First-principles data

Calculations on tetragonal Ba$_{2}$TaO$_{4}$ [I4/mmm] with r2SCAN yield a smallest eigenvalue of the plasma frequency tensor of 2.44 eV, a middle principal plasma frequency normalised by the highest of 1, a solar-weighted absorptance of a planar surface of 57 %, a T$_{vis}$ (daylight, 10 nm thick film) of 95 %, a localized surface plasmon resonance quality factor −ε$_{1}$/ε$_{2}$ at 633 nm of 0.00 and a spectral reflectance at 633 nm of 13 %.